First-principles data

Formula & Space group & Case & Theory & Remark & Result \\
\hline
BeZnSn$_2$As$_4$ & I$\bar{4}$ & Li-for-Zn substitution (LiZn) & HSE & - & transition level above valence band (0/-1) 0.03 eV; transition level below conduction band (0/-1) 1.12 eV \\
HZO & Pc & F-W pair (FO–WHf), ordered alloy structure & PBE0 & some electrons of F_O–W_Hf(-2) may be the host's own & transition level above valence band (-1/-2) 5.29 eV \\